Computed values

compound  case  theory  remark  0 K thermochemical threshold energy [eV]
gas-phase dissociative electron attachment e⁻ + VH(NHMe)3 → VH(NHMe)2⁻ + NHMe  -  CCSD(T)//ωB97X-D3(BJ)  not checked against measurements; a large triples correction  2.78
gas-phase ion-pair formation e⁻ + NbF5(NCMe) → NbF4(NCMe)⁺ + F⁻ + e⁻  NCMe: acetonitrile  B2GP-PLYP-D3(BJ)//ωB97X-D3(BJ)  not checked against measurements  8.78
gas-phase dissociative ionization e⁻ + V(NtBu)Br3 → VBr3⁺ + NtBu + 2 e⁻  -  r2SCAN-D4//ωB97X-D3(BJ)  not checked against measurements; the double hybrid and the other functionals disagree  12.75
the gas-phase dissociative electron attachment e⁻ + Sb(SiMe3)Cl2 → Sb(SiMe3)Cl + Cl⁻  -  B2GP-PLYP-D3(BJ)//ωB97X-D3(BJ)  not checked against measurements  -0.19
gas-phase dissociative ionization e⁻ + Ru(vtms)(CO)3 → Ru(vtms)(CO)2 + CO⁺ + 2 e⁻  vtms: vinyltrimethylsilane  PBE0-D3(BJ)//ωB97X-D3(BJ)  not checked against measurements  15.48
gas-phase dissociative electron attachment e⁻ + Ti(NMe2)3(SMe) → Ti(NMe2)2(SMe) + NMe2⁻  -  r2SCAN-D4//ωB97X-D3(BJ)  not checked against measurements  2.97
gas-phase dissociative ionization e⁻ + MgCl(NEt2) → MgCl⁺ + NEt2 + 2 e⁻  -  CCSD(T)//ωB97X-D3(BJ)  not checked against measurements  10.83
gas-phase dissociative electron attachment e⁻ + MnCp(CO)2(CNMe) → MnCp(CO)(CNMe)⁻ + CO  CNMe: methyl isocyanide  B2GP-PLYP-D3(BJ)//ωB97X-D3(BJ)  not checked against measurements; the double hybrid and the other functionals disagree  2.69
gas-phase dissociative ionization e⁻ + GeH3(NEt2) → GeH2(NEt2)⁺ + H + 2 e⁻  -  CCSD(T)//ωB97X-D3(BJ)  not checked against measurements  9.61
gas-phase ion-pair formation e⁻ + SeCl(NEt2) → SeCl⁻ + NEt2⁺ (rearranged) + e⁻  -  PBE0-D3(BJ)//ωB97X-D3(BJ)  not checked against measurements  5.09
gas-phase dissociative ionization e⁻ + MnCp(CO)(OH2) → MnCp(OH2)⁺ + CO + 2 e⁻  -  r2SCAN-D4//ωB97X-D3(BJ)  not checked against measurements; a ground state's spin is unsure  6.42
gas-phase ion-pair formation e⁻ + CH2NMe2 → NMe2⁺ (rearranged) + CH2⁻ + e⁻  parent molecule: dimethylaminomethyl radical  r2SCAN-D4//ωB97X-D3(BJ)  not checked against measurements  9.28
the gas-phase dissociative ionization e⁻ + NbPhF4 → NbF4⁺ + Ph + 2 e⁻  -  ωB97M-V//ωB97X-D3(BJ)  not checked against measurements  11.02
gas-phase ion-pair formation e⁻ + TeCl(OSiMe3) → Te(OSiMe3)⁺ + Cl⁻ + e⁻  -  ωB97M-V//ωB97X-D3(BJ)  not checked against measurements  7.03
gas-phase dissociative ionization e⁻ + La(NH2)(NMe2)2 → La(NH2)(NMe2)⁺ + NMe2 + 2 e⁻  -  CCSD(T)//ωB97X-D3(BJ)  not checked against measurements  8.21
gas-phase dissociative ionization e⁻ + AlMe2(SMe) → AlMe2 + SMe⁺ (rearranged) + 2 e⁻  -  CCSD(T)//ωB97X-D3(BJ)  not checked against measurements  11.85
electron-induced ion-pair dissociation of gaseous LaCl₃(CO) into CO⁺ and LaCl₃⁻  -  B2GP-PLYP-D3(BJ)//ωB97X-D3(BJ)  not checked against measurements  13.10
gas-phase ion-pair formation e⁻ + PGMEA → CH3OCH2CH(O)CH3⁻ + CH3CO⁺ + e⁻  parent molecule: 1-methoxy-2-propyl acetate  CCSD(T)//ωB97X-D3(BJ)  not checked against measurements  9.20
gas-phase dissociative ionization e⁻ + AlCl2(dmp) → AlCl(dmp) + Cl⁺ + 2 e⁻  dmp: 3-dimethylaminopropyl  CCSD(T)//ωB97X-D3(BJ)  not checked against measurements  18.33
capture of a free electron by vapor-phase Cr(CO)₄(N₂) with dissociation to Cr(CO)₄⁻ + N₂  -  PBE0-D3(BJ)//ωB97X-D3(BJ)  not checked against measurements  -0.85
gas-phase ion-pair formation e⁻ + BCl2(dmp) → BCl2⁻ + dmp⁺ (rearranged) + e⁻  dmp: 3-dimethylaminopropyl  CCSD(T)//ωB97X-D3(BJ)  not checked against measurements  8.98
dissociative attachment process e + ReO₂F₃ → O⁻ + ReOF₃ in the gas phase  -  CCSD(T)//ωB97X-D3(BJ)  not checked against measurements; some of this molecule's thresholds have a large triples correction  4.40
dissociative ionization of gaseous InCl₂(NC₄H₈) by electron impact to give InCl₂, rearranged NC₄H₈⁺ and 2 outgoing electrons  ligand: pyrrolidino  CCSD(T)//ωB97X-D3(BJ)  not checked against measurements  7.68
dissociative electron ionization of gas-phase Co(CO)(NO)(thf) in which the charge goes to the released oxolane, with neutral Co(CO)(NO) and 2 outgoing electrons  thf: tetrahydrofuran  r2SCAN-D4//ωB97X-D3(BJ)  not checked against measurements  10.11
gas-phase dissociative ionization e⁻ + Cu(nacnac)(OH2) → Cu(nacnac) + H2O⁺ + 2 e⁻  nacnac: N,N'-dimethyl-2,4-pentanediiminato  B2GP-PLYP-D3(BJ)//ωB97X-D3(BJ)  not checked against measurements  12.74
gas-phase ion-pair formation e⁻ + MnCp(CO)(N2) → MnCp(N2)⁻ (as loosely held pieces) + CO⁺ + e⁻  -  B2GP-PLYP-D3(BJ)//ωB97X-D3(BJ)  not checked against measurements; a ground state's spin is unsure; spin-contaminated  13.94
gas-phase dissociative ionization e⁻ + Fe(C6H6)(C4H6) → Fe(C6H6)⁺ + 1,3-C4H6 + 2 e⁻  ligand: butadiene  PBE0-D3(BJ)//ωB97X-D3(BJ)  not checked against measurements; a structure keeps a stray imaginary mode  7.68
gas-phase ion-pair formation e⁻ + RhCp(vtms)(CO) → Rh(vtms)(CO)⁺ (rearranged) + Cp⁻ + e⁻  vtms: vinyltrimethylsilane  B2GP-PLYP-D3(BJ)//ωB97X-D3(BJ)  not checked against measurements  8.50
gas-phase electron-impact dissociative ionization MnI(CO)₃ + e⁻ → CO⁺ + MnI(CO)₂ + 2e⁻  -  CCSD(T)//ωB97X-D3(BJ)  not checked against measurements; some of this molecule's thresholds have a large triples correction; a ground state's spin is unsure  15.21
gas-phase dissociative ionization e⁻ + GaMe2(hmds) → GaMe2⁺ + hmds + 2 e⁻  hmds: bis(trimethylsilyl)amido  r2SCAN-D4//ωB97X-D3(BJ)  not checked against measurements  9.90
gas-phase dissociative ionization e⁻ + BH(iPr)2 → BH(iPr) + iPr⁺ + 2 e⁻  -  CCSD(T)//ωB97X-D3(BJ)  not checked against measurements  11.58
gas-phase electron-impact dissociative ionization Y(NCO)₃ + e⁻ → NCO⁺ + Y(NCO)₂ + 2e⁻  -  B2GP-PLYP-D3(BJ)//ωB97X-D3(BJ)  not checked against measurements  17.10